Calculated properties

Crystal & Space group & System & Method & Remark & Result \\
\hline
cubic indium oxide & - & Mn at the In position, most favourable atomic arrangement for each defect charge & r²SCAN & the supercell may bias an open shell's anisotropy; not checked against measurements & biaxial strain coefficient of the formation energy ((001) plane, tensile strain positive) in charge state +1, Fermi energy at the valence-band maximum 111 meV/%; minimum ∂E$_{form}$/∂ε over orientations, uniaxial tension along [110] with lateral relaxation, charge state +1, Fermi level at E$_v$ 24 meV/%; maximum strain derivative of the defect formation energy over orientations, uniaxial tension along [110], charge state +1, Fermi level at the VBM 52 meV/% \\
monoclinic HfO2 & P21/c & Si on Hf's site next to a vacancy of Hf, in its lowest form at each charge & r²SCAN & the supercell may bias an open shell's anisotropy; not checked against measurements & biaxial strain coefficient of the formation energy ((001) plane, tensile strain positive) in charge state -3, Fermi energy at the valence-band maximum -138 meV/%; dE^f/dε under [100] uniaxial tension, charge state -3, E$_F$ = E$_V$ -156 meV/% \\